Computed values

Bi2Y4N (I4/mmm, no. 139) by r2SCAN+rVV10 => occupation n_2p per N atom 4.1, occupied N 2p band centre relative to EF -4.10 eV
Fe2MnSc2 (Pmmn, no. 59) by r2SCAN meta-GGA => average volume per atom 16.8 A^3/atom